O4ScTa (Cmmm) (in the VTaO4 lattice) was studied in HSE03, where its calculated smallest direct gap equals 3.941 eV.

A 2D form of ordered VS1.5Se0.5 was studied in LDA, where its magnetic moment equals 0.00 μB per atom.